Simulation summary

Q: What does WC give for InGa<sub>2</sub>Al<sub>2</sub>P<sub>5</sub> (space group C222) (remark: doubtful: it includes the strain energy of another functional's geometry)?
A: The total-energy difference E − E(ordered I-4m2) is -4.231 meV atom⁻¹.